Simulation summary

Task: estimate the DFT (LDA) result for NbSeTe (P-3m1) (remark: doubtful).
Answer: density of states within about 0.4 eV of the Fermi level 0.757 states/eV per atom

Q: What does LAK give for TiZn2 (P63/mmc)?
A: The density of states within about 0.4 eV of the Fermi level is 0.441 states/eV per atom, the spin polarisation near the Fermi level is -5.27 % and the largest spin moment on one atom is 1.008 μB.

Q: What does DFT (r2SCAN) give for ordered Cd1.5Mg0.5SnSe3 (P4mm) (remark: doubtful: the average over energy may be far from the value at the Fermi level itself, and can even change the other way)?
A: The density of states within about 0.4 eV of the Fermi level is 0.139 states/eV per atom.

Q: What does DFT (PBEsol) give for IrCo6 (Cmcm) (remark: doubtful)?
A: The density of states within about 0.4 eV of the Fermi level is 1.324 states/eV per atom.

Task: estimate the DFT (PBEsol) result for Ta2NS (Amm2) (ε = +2.4% along [010], all other strain components zero).
Answer: density of states within about 0.4 eV of the Fermi level 0.454 states/eV per atom, energy relative to the unstrained cell 7.254 meV/atom and uniaxial stress, positive in tension 7.082 GPa

Q: What does r2SCAN+D4 give for LuBa2Cu3O6 (P4/mmm) (biaxial ε∥ = +2%, (110) plane)?
A: The density of states within about 0.4 eV of the Fermi level is 0.385 states/eV per atom, the energy relative to the unstrained cell is 7.055 meV/atom and the mean in-plane stress, positive in tension is 3.641 GPa.

Q: What does DFT (LDA) give for ordered SnTe1.5S0.5 (Cm) (biaxial ε∥ = +1.5%, (010) plane)?
A: The density of states within about 0.4 eV of the Fermi level is 0.436 states/eV per atom.

Q: What does AM05 give for Fe3PtPd4Ni4 (Pmm2) (shear strain of +1.5% between the [100] and [010] directions)?
A: The density of states within about 0.4 eV of the Fermi level is 0.963 states/eV per atom, the spin polarisation near the Fermi level is -57.83 % and the largest spin moment on one atom is 3.278 μB.

Q: What does PBE+D3(BJ) give for ordered ZrS0.75Se0.75Te0.5 (Pm)?
A: The density of states within about 0.4 eV of the Fermi level is 0.210 states/eV per atom.

Q: What does PBE+D3(BJ) give for Bi (elemental bismuth) (P4/nmm)?
A: The density of states within about 0.4 eV of the Fermi level is 0.571 states/eV per atom.

Task: estimate the BLYP result for CdNi2O4 (I41/amd).
Answer: density of states within about 0.4 eV of the Fermi level 0.488 states/eV per atom, spin polarisation near the Fermi level 81.65 % and largest spin moment on one atom 0.770 μB

Task: estimate the DFT (PBE) result for Sr2TiIrO6 (P4/mbm) (remark: doubtful: the average over energy may be far from the value at the Fermi level itself, and can even change the other way).
Answer: density of states within about 0.4 eV of the Fermi level 0.325 states/eV per atom

Q: What does DFT (PBE) give for ordered TiSi0.75Ge0.25 (C2/m)?
A: The density of states within about 0.4 eV of the Fermi level is 0.645 states/eV per atom and the energy relative to the Fmmm order is -5.836 meV/atom.

Task: estimate the DFT (LDA) result for WTa3O8 (Cm) (at 6 GPa).
Answer: density of states within about 0.4 eV of the Fermi level 0.238 states/eV per atom

Q: What does DFT (PBEsol) give for Sr5Bi3 (P63/mcm) (+2.25% [1-100] uniaxial strain)?
A: The density of states within about 0.4 eV of the Fermi level is 0.339 states/eV per atom, the energy relative to the unstrained cell is 3.610 meV/atom and the uniaxial stress, positive in tension is 1.379 GPa.

Task: estimate the DFT (PBE) result for HfZr6TiN8 (P2/m) (-3% uniaxial strain along [010]).
Answer: density of states within about 0.4 eV of the Fermi level 0.323 states/eV per atom

Task: estimate the DFT (PBEsol) result for Tl2PbSe3 (P-1) (constrained to the Tl2SnSe3 lattice).
Answer: density of states within about 0.4 eV of the Fermi level 0.359 states/eV per atom

Task: estimate the DFT (r2SCAN) result for ordered Cd2Sn0.25Si0.25Ge0.5 (I4/mmm).
Answer: density of states within about 0.4 eV of the Fermi level 0.229 states/eV per atom

Task: estimate the DFT (PBEsol) result for Li4NbCu3O8 (C2/m).
Answer: density of states within about 0.4 eV of the Fermi level 0.300 states/eV per atom, spin polarisation near the Fermi level -0.01 % and largest spin moment on one atom 0.740 μB

Task: estimate the DFT (r2SCAN) result for Pt4AlTlP3I3 (P3m1).
Answer: density of states within about 0.4 eV of the Fermi level 0.407 states/eV per atom

Q: What does WC give for MnPtSb (F-43m) (remark: doubtful)?
A: The density of states within about 0.4 eV of the Fermi level is 0.273 states/eV per atom.

Q: What does DFT (PBE) give for Sc5Al2P7 (C2/m)?
A: The density of states within about 0.4 eV of the Fermi level is 0.155 states/eV per atom.

Q: What does PBE+D3 give for Au2CuIn3Sn6 (P3m1) (biaxial ε∥ = +0.8%, (0001) plane)?
A: The density of states within about 0.4 eV of the Fermi level is 0.447 states/eV per atom.

Task: estimate the DFT (r2SCAN) result for VNbO4 (Cm).
Answer: density of states within about 0.4 eV of the Fermi level 0.222 states/eV per atom, spin polarisation near the Fermi level 66.28 % and largest spin moment on one atom 1.775 μB